DFT results

crystal; space group; system; method; result
(112̄0)-oriented MgV₄AlC₂ surface; P6̄m2; film thickness 7.3 Å; EV93; computed E_gap 0.0 eV
HfMoCN; P31m; Cr_Mo (6-fold site), 16.7% Cr-doped; r²SCAN; DOS within ~0.4 eV of EF 0.425 states/eV per atom